Calculations on Li2YIn (space group Fm-3m) with r2SCAN yield a mass density of 4.51 g/cm³, a crystal binding energy relative to isolated atoms of 2.80 eV/atom and an electronic DOS g(EF) of 0.215 per eV per atom.
Calculations on LiCaScN2 (space group No. 156) with r²SCAN, of the electrons alone, at long wavelengths yield an optical birefringence of 0.120 and a refractive index of 2.352.
With r²SCAN, of the electrons alone, at long wavelengths, we obtain for pyrochlore Ho2Zr2O7 a refractive index of 2.098 and an optical birefringence of 0.000.
With r2SCAN, we obtain for CsZnSb (space group P21/c) a heat of formation of -0.5 eV/atom.
With r²SCAN, of the electrons alone, at long wavelengths, we obtain for Cs2CaF4 (space group No. 139) a refractive index of 1.495 and an optical birefringence of 0.005.
With r²SCAN+D4, we obtain for ScGe2F7 (space group Immm) a heat of formation of -3.0 eV/atom.
With HSE06, we obtain for α-BaHf(PO4)2 a computed minimum direct energy gap of 6.91 eV.
With r²SCAN with independent particles and HSE06's gap, we obtain for NaBa2Mg2Sb2As (space group No. 194) (gap: HSE06, wavelength: 589, thickness: 50) a polarization anisotropy of the absorption onset of 0.03 eV, an α at λ = 589 nm of 12.10 per μm, a photovoltaic efficiency limit for an absorber thickness of 50 nm of 12.6 % and an ε∞ (IPA) of 8.56.
With r2SCAN, we obtain for Pb2Ru(CN)6 (space group No. 147) an electronic part of the relative permittivity (εel) of 3.95.
Calculations on BiNbHTe (space group No. 160) with r2SCAN yield a heat of formation of -0.3 eV/atom.
Calculations on Cs2SrH2F2 (space group No. 139) with r²SCAN+rVV10 yield a heat of formation of -2.0 eV/atom.
With HSE06, we obtain for BiMgO(BO3) (space group No. 62) a computed minimum direct energy gap of 4.78 eV and a computed band-gap energy (incl. SOC) of 4.10 eV.
Calculations on SrN2 (space group No. 139) with r2SCAN yield a largest local moment of 0.27 μB, a Js of 0.00 T, an abs((N_↑ − N_↓)/(N_↑ + N_↓)) at EF of 0.0 % and an energy of the lowest non-ferromagnetic order relative to the ferromagnetic state of -65 meV per magnetic atom.
With r²SCAN+rVV10, we obtain for Sr2InI4Br (space group No. 140) a heat of formation of -1.6 eV/atom.
With PET-MAD, harmonic (on a structure that the potential relaxed and DFT didn't), we obtain for AgNbBr6 (space group No. 148) a frequency of the softest zone-centre optic mode with a machine-learning interatomic potential (negative when imaginary) of 36 cm-1, a maximum phonon frequency at Γ from a machine-learned interatomic potential (no NAC) of 217 cm-1, a lowest cell-doubling zone-boundary phonon frequency (MLIP, imaginary modes shown as negative) of 24 cm-1, an imaginary soft-mode frequency from an ML potential (most negative value, 0 if none) of 0 cm-1, a phonon ω_max (MLIP) of 272 cm-1 and an average phonon frequency from a machine-learning interatomic potential of 107 cm-1.
With r2SCAN, we obtain for KIr2Si2 (space group No. 139) a heat of formation of -0.6 eV/atom.
With r2SCAN, we obtain for RhSbTe (space group No. 198) a DOS effective mass of electrons mde of 3.80 m₀, a lowest eigenvalue of the electron effective-mass tensor at the r2SCAN level of 1.31 m₀, an effective mass m* of electrons along the axis of largest mass from the r²SCAN meta-GGA of 1.31 m₀, a CB to CB+1 separation ΔE at the CBM k-point of 0.05 eV, a density of states effective mass of holes mdh of 1.63 m₀ and a mh* along the lightest direction of 0.30 m₀.
Calculations on V2WRu2Si (space group No. 164) with r2SCAN yield a volume of 13 Å3/atom.
With r2SCAN, we obtain for ScHf2N (space group No. 194) a heat of formation of -0.9 eV/atom.
With G₀W₀@r²SCAN (with r²SCAN's spin-orbit coupling added), we obtain for Li4LaAsI4 (space group No. 139) a computed minimum direct band gap (G0W0+SOC) of 0.50 eV and a smallest vertical gap minus band gap by single-shot GW including spin-orbit effects of 0.00 eV.
Calculations on NaBaCoH6 (space group No. 129) with r2SCAN yield a magnetization M of 0.0 μB per atom.
Calculations on LiMg2In2 (space group No. 65) with r2SCAN yield a spectral width of the hyperbolic region of 0.00 eV, a C* of 2, a CIE 1976 lightness (L*) of 89, a CIE a* of -1, a color coordinate b* of -2 and a minimum plasma frequency over polarization directions of 6.62 eV.
Calculations on NaMn2SbSe (space group No. 107) with r²SCAN+rVV10 yield a volume of 25 Å3/atom.
Calculations on TiGePo (space group P4/nmm) with r2SCAN yield an intrinsic (phonon-limited) resistivity along the easy transport direction at 300 K of 13.65 μΩ cm, a maximum-to-minimum directional resistivity ratio of 27.31, a r2SCAN electron-phonon resistivity at 77 K in the Ziman approximation of 2.49 μΩ cm, a phonon-limited (1/ρ)(dρ/dT) at T = 300 K from r2SCAN of 0.38 % per K, a Drude relaxation time at 300 K (r2SCAN) of 24.7 fs and an unscreened plasma frequency ωp from the r²SCAN functional of 3.14 eV.